## a-InGaZnO₄ at a low density of 5.53 g/cm³, O atom (neighbours Ga at 1.81 Å (which has 3 O), Zn at 1.96 Å (4 O), In at 2.07 Å (5 O); 2.7 Å from the defect) at an O vacancy (charge +1; the missing O was bonded to 2 In, 1 Ga and 1 Zn; nearest metals Zn at 1.7 Å, Ga at 1.9 Å, In at 2.3 Å, In at 2.7 Å and Zn at 3.8 Å)
HSE06 on r2SCAN geometries results
remark: a learned potential made the glass; this form is never the stable one in HSE06
l = 0 component of the spin population in the atom's PAW augmentation sphere: 0.004 electrons
p-projected spin density integrated over the atomic PAW sphere: 0.065 electrons